[RPBE] Li3PSeS3 (Ama2) (remark: doubtful: it includes the strain energy of another functional's geometry): energy relative to the Cm ordering = 2.359 meV atom⁻¹
[vdW-DF-cx] ordered NbAs0.75P0.25 (P1), P1 order with 50% unlike pairs (remark: doubtful: it includes the strain energy of another functional's geometry): energy relative to the Cm ordering = 5.269 meV atom⁻¹
[PET-MAD-S 1.6 (machine-learned potential)] Ge2BiSbTe5 (P1), P1 order with 33% unlike pairs (remark: doubtful: the cells may differ in a second way, such as a distortion that only some of them made, so their differences needn't come from the stated change): energy relative to the Cm ordering = -2.617 meV atom⁻¹
[revPBE] In2GeSiO7 (C2/m), C2/m order with 0% unlike pairs: energy relative to the Cm ordering = 3.937 meV atom⁻¹